1. scandium oxysulfide (space group P6₃/mmc, no. 194): HSE06 theoretical largest Eg near the Fermi energy 3.240 eV, theoretical E_LUMO − E_HOMO 3.240 eV